According to r2SCAN, the (110) surface of CoPt2Ni in Pmm2 (8.6 Å film) has a workfunction of 5.2 eV.
According to HSE06, Ga5N2P2As(100) in Imm2, #44 (5.5 Å film) has a computed min. direct gap of 0.901 eV.
At the r2SCAN+rVV10 level, χ-Co3W shows a near-Fermi-level density of states (DOS, window half-width ≈ 0.4 eV) of 0.599 states/eV per atom, a degree of spin polarisation around EF of -1.37 % and a largest local spin magnetic moment μ_spin of 0.745 Bohr magnetons.
According to PBEsol, Ni3O8 in R-3 (remark: not the ground state) has a near-Fermi-level density of states (DOS, window half-width ≈ 0.4 eV) of 0.465 states/eV per atom, a degree of spin polarisation around EF of 18.68 % and a largest local spin magnetic moment μ_spin of 0.947 Bohr magnetons.
According to LDA, Y6CuSe3S2 in C2/m has a near-Fermi-level density of states (DOS, window half-width ≈ 0.4 eV) of 0.426 states/eV per atom.
According to PBEsol, MgK2GeS4 in C2, #5 (remark: doubtful) has a conduction-band effective mass of 1.31 m_0.
According to HSE06, a thin (0001)-oriented layer of Co2Se3 (about 10 Å thick, with Cr for the outermost Co) has a computed energy band gap of 0.0 eV.
According to HISS, ordered AlP0.6As0.4(010) in Cm, #8 (3.9 Å film) (remark: doubtful: it includes the strain energy of another functional's geometry) has an E_surf of 0.8 J/m2.